Crystal	Space group	Case	Theory	Remark	Result
rhombohedral Sb2Te3	R-3m	-1.6% uniaxial strain along [1-100]	DFT (LDA)	-	strain energy per atom 1.414 meV atom⁻¹; uniaxial normal stress (compression negative) -0.907 GPa
ScGaN2	R-3m	+1.6% uniaxial strain along [11-20]	optB86b-vdW	-	strain energy per atom 2.150 meV atom⁻¹; uniaxial normal stress (compression negative) 4.136 GPa
AgAlSe₂	P4̄m2, tetragonal	+1.2% biaxial strain in the (001) plane	MACE-MPA-0+D3(BJ) (machine-learned potential)	-	strain energy per atom 1.187 meV atom⁻¹; average in-plane stress (tensile positive) 0.649 GPa
Rb₃KI₄	Cmmm, orthorhombic	-3% biaxial strain in the (001) plane	r²SCAN+D3(BJ)-ATM	-	strain energy per atom 6.402 meV atom⁻¹; average in-plane stress (tensile positive) -0.751 GPa
MgSbO₂F	P2₁/m, monoclinic	-2% uniaxial strain along [001]	r²SCAN+rVV10+SOC	-	strain energy per atom 1.600 meV atom⁻¹; uniaxial normal stress (compression negative) -1.945 GPa
LaCu₄In	F4̄3m, cubic	+2% biaxial strain in the (001) plane	PET-OMat-S (machine-learned potential)	-	strain energy per atom 4.319 meV atom⁻¹; average in-plane stress (tensile positive) 1.976 GPa
BaAg2SnS4	I222	-1.2% uniaxial strain along [010]	DFT-r2SCAN	-	strain energy per atom 0.332 meV atom⁻¹; uniaxial normal stress (compression negative) -0.355 GPa
BaSr2ZnSi2O8	P-3m1	-1.5% biaxial strain in the (11-20) plane	DFT-PBEsol	-	strain energy per atom 4.296 meV atom⁻¹; average in-plane stress (tensile positive) -3.630 GPa
GeSiC₂	P6̄m2, hexagonal	+1.5% uniaxial strain along [1-100]	GFN1-xTB (tight binding)	doubtful: it relaxed to a cell whose proportions differ from the given one's by over 8%	strain energy per atom 3.868 meV atom⁻¹; uniaxial normal stress (compression negative) 4.545 GPa
MgHgO₂	R3̄m, rhombohedral	+1.2% uniaxial strain along [0001]	DFT-r2SCAN	-	strain energy per atom 2.350 meV atom⁻¹; uniaxial normal stress (compression negative) 4.865 GPa
GaAl₃As₃Sb	Cm, monoclinic	-1.5% biaxial strain in the (100) plane	DFT-r2SCAN	-	strain energy per atom 5.601 meV atom⁻¹; average in-plane stress (tensile positive) -2.515 GPa
FrBe₂BO₃F₂	R32, rhombohedral	+1% biaxial strain in the (0001) plane	PET-MAD-S 1.6+D3(BJ) (machine-learned potential)	-	strain energy per atom 1.792 meV atom⁻¹; average in-plane stress (tensile positive) 2.061 GPa
AlB₅N₆	P3m1, trigonal	+2.25% biaxial strain in the (0001) plane	DFT-PBEsol	-	strain energy per atom 16.65 meV atom⁻¹; average in-plane stress (tensile positive) 17.31 GPa
HfTiSi2S8	I-4m2	-0.75% uniaxial strain along [100]	DFT-PBEsol	-	strain energy per atom 0.484 meV atom⁻¹; uniaxial normal stress (compression negative) -1.061 GPa
PbAt₂	P6₃mc, hexagonal	+1.2% uniaxial strain along [11-20]	rVV10	-	strain energy per atom 0.329 meV atom⁻¹; uniaxial normal stress (compression negative) 0.192 GPa
Ca₂NI	P6₃/mmc, hexagonal	+3% biaxial strain in the (10-10) plane	CHGNet 0.3.0 (machine-learned potential)	-	strain energy per atom 10.09 meV atom⁻¹; average in-plane stress (tensile positive) 2.058 GPa
zinc-blende BeO	-	+3% biaxial strain in the (001) plane	WC	-	strain energy per atom 12.60 meV atom⁻¹; average in-plane stress (tensile positive) 9.307 GPa
geikielite (MgTiO₃)	R3̄, rhombohedral	-4.5% uniaxial strain along [0001], other dimensions held	DFT-PBEsol	-	strain energy per atom 18.91 meV atom⁻¹; uniaxial normal stress (compression negative) -13.03 GPa
B4 ZnO	-	-0.75% biaxial strain in the (10-10) plane	DFT-r2SCAN	-	strain energy per atom 0.779 meV atom⁻¹; average in-plane stress (tensile positive) -1.403 GPa
2H-YCuO2	P63/mmc	-0.5% biaxial strain in the (0001) plane	DFT-r2SCAN	-	strain energy per atom 0.480 meV atom⁻¹; average in-plane stress (tensile positive) -1.012 GPa
rutile SnO₂	P4₂/mnm, tetragonal	-1% biaxial strain in the (100) plane	rigid-ion Morse (force field)	-	strain energy per atom 2.460 meV atom⁻¹; average in-plane stress (tensile positive) -3.322 GPa
3R-WS2	R3m	+2.4% uniaxial strain along [1-100]	rev-vdW-DF2	-	strain energy per atom 6.847 meV atom⁻¹; uniaxial normal stress (compression negative) 5.129 GPa
In6NP4As	R3	+2% biaxial strain in the (0001) plane	r²SCAN+rVV10	-	strain energy per atom 8.802 meV atom⁻¹; average in-plane stress (tensile positive) 2.852 GPa
MgBe₂ZnS₄	P4̄2m, tetragonal	+2% biaxial strain in the (001) plane	DFT-PBEsol	-	strain energy per atom 4.427 meV atom⁻¹; average in-plane stress (tensile positive) 2.001 GPa